Computed values

rSCAN gives Cs<sub>2</sub>YScO<sub>4</sub> (P-3m1, No. 164) a hole mass (harmonic mean over directions) of 1.308 m_e.
optB88-vdW gives Cs<sub>2</sub>ZnSi (Cmcm, No. 63) a hole mass (harmonic mean over directions) of 0.530 m_e.
mBEEF gives UCdO<sub>4</sub> (R-3m, No. 166) a hole mass (harmonic mean over directions) of 1.432 m_e.
Experimentally, SiC (P63mc) has a hole mass of 1 m_e (6H, single overall value). r2SCAN meta-GGA gives moissanite-6H (SiC) a hole mass (harmonic mean over directions) of 0.600 m_e and a median energy of the optical transitions of 8.018 eV.
TASK predicts that PNbO<sub>4</sub> (C2/c, No. 15) has a hole mass (harmonic mean over directions) of 2.543 m_e and a median energy of the optical transitions of 7.400 eV.
r2SCAN meta-GGA gives LaTaN<sub>2</sub>O (Fmmm, No. 69) (remark: doubtful) a hole mass (harmonic mean over directions) of 0.318 m_e.
r2SCAN meta-GGA gives HfO2 (Pbcn) (-0.75% uniaxial strain along [001]) (remark: doubtful) a hole mass (harmonic mean over directions) of 2.862 m_e.
r2SCAN meta-GGA predicts that K<sub>3</sub>Li<sub>2</sub>Nb<sub>5</sub>O<sub>15</sub> (P4/mbm, No. 127) ((110) in-plane biaxial strain of +3%, no out-of-plane cell relaxation) has a hole mass (harmonic mean over directions) of 2.046 m_e, an energy relative to the unstrained cell of 28.92 meV/atom and a mean in-plane stress, positive in tension of 11.27 GPa.
DFT (PBEsol) gives Ta4Ir5As5 (I-4) a hole mass (harmonic mean over directions) of 0.767 m_e.
r2SCAN meta-GGA predicts that HgB2GeO6 (R-3) (-1.5% biaxial strain in the (11-20) plane) has a hole mass (harmonic mean over directions) of 1.719 m_e, an energy relative to the unstrained cell of 4.287 meV/atom and a mean in-plane stress, positive in tension of -4.333 GPa.
r2SCAN meta-GGA gives In2AlP3 (Imm2) a hole mass (harmonic mean over directions) of 0.268 m_e.
rev-vdW-DF2 gives SnS<sub>2</sub> (R-3m, No. 166) ((10-10) plane strained biaxially by +1%) (remark: doubtful) a hole mass (harmonic mean over directions) of 1.103 m_e.